r²SCAN+rVV10 gives PaTlLiSe$_3$ (P2$_1$/m) an electron mass (along b) of 3.6 m_e, an electron mass (along a) of 4.7 m_e and an electron mass (normal to the ab plane) of 46 m_e.

DFT (r2SCAN) gives ZrSc$_2$Y (C2/m) a net moment of 0.00 μB/atom.

r²SCAN+rVV10 gives Ag2Cl8NaSe (P2/m) an energy of formation of -0.78 eV/atom.

DFT (r2SCAN) gives Zn$_2$MgSr$_2$ (P4/mbm) an electrons per atom (filled shells, Zn 3d) of 10 and a band centre from the Fermi level (filled shells, Zn 3d) of -7.39 eV.

DFT (r2SCAN) gives SnPt$_2$Ca$_2$ (Immm) a reflectance (450 nm) of 40 %, a reflectance (550 nm) of 46 %, a reflectance (633 nm) of 51 % and a reflectance (650 nm) of 53 %.

DFT (r2SCAN) gives Zn$_3$LiF$_8$ (Cm) a mean Bader charge (Li) of 0.93 e, a mean Bader charge (Zn) of 1.63 e and a mean Bader charge (F) of -0.73 e.

DFT (r2SCAN) predicts that CrAlPt$_2$O$_8$ (Immm) has a plasma frequency of 1.77 eV, a rms Fermi velocity of 1.96 ×10⁵ m/s, a resistivity times mean free path of 32.9 ×10⁻¹⁶ Ω m², a lowest plasma frequency of 1.60 eV, a highest plasma frequency of 1.98 eV and a resistivity times mean free path along best axis of 26.0 ×10⁻¹⁶ Ω m².

r²SCAN+U+rVV10 shifted to the HSE06 gap predicts that VZrBr$_6$ (P$\bar{3}$1m) has a calculated onset above band gap of 0.05 eV, an onset of direct absorption at 10 per μm of 2.65 eV, a direct absorption at 589 nm of 0.00 per μm and an efficiency of an ideal solar cell 0.5 μm thick by direct absorption of 11.4 %.

DFT (r2SCAN) gives Ba(O2)2 (C2) a nearest neighbours (O–O) of 1.32 Å and a nearest neighbours (Ba–O) of 2.78 Å.

DFT (r2SCAN) gives HfGdN$_2$ (R$\bar{3}$m) a volume of 13.2 Å³/atom.

DFT (r2SCAN) gives La2RuN3 (Immm) a quadrupole coupling size (Ru) of 176 MHz and a highest NQR line (Ru) of 50.1 MHz.

DFT (r2SCAN) predicts that Ga$_2$CuRu (P4/mmm) has a quadrupole coupling size (Cu) of 20.1 MHz, a highest NQR line (Cu) of 10.1 MHz, a field gradient Vzz (Ga) of 0.37 ×10²¹ V/m², a field gradient's asymmetry (Ga) of 0.00, a quadrupole coupling size (Ga) of 1.53 MHz and a highest NQR line (Ga) of 0.765 MHz.

DFT (r2SCAN) gives Ti4Zn3 (P6/mmm) a net moment of 0.14 μB/atom.

r²SCAN+U shifted to the HSE06 gap predicts that Mo$_2$La$_3$O$_{10}$ (P1) has a refractive index at long wavelengths of 2.23, an electronic permittivity of 4.97, a refractive index at 589 nm of 2.24, a birefringence at long wavelengths of 0.114, a birefringence at 589 nm of 0.148 and an onset of direct absorption at 1 per μm of 1.62 eV.

DFT (r2SCAN) gives NiPt6Cu5 (P2/m) a volume of 13.4 Å³/atom.

DFT (r2SCAN) gives ScO$_2$ (scandium dioxide) (C2/m) a mean electron mass of 1.80 m_e.